DFT results

optB88-vdW//rev-vdW-DF2 run on adsorbed Al(CH3)3Cl + adsorbed Cu → adsorbed Al(CH3)2Cl + adsorbed Cu(CH3) on Al-terminated θ-CuAl2(001) (remark: this method puts whole depositions too far uphill; the surface itself rearranges) finished: reaction energy (each species adsorbed separately) = -0.31 eV
ωB97X-D3(BJ) run on transition structure for formation of AlH(CH3)Cl and SiCl3CH3 via gas-phase ligand exchange of AlH(CH3)2 with SiCl4, singlet PES finished: Al-C distance (breaking bond) = 2.04 Å, Al-C Mayer bond order (breaking bond) = 0.70, Si-Cl distance (breaking bond) = 2.15 Å, Si-Cl Mayer bond order (breaking bond) = 0.88, Al-Cl distance (forming bond) = 2.33 Å, Al-Cl Mayer bond order (forming bond) = 0.51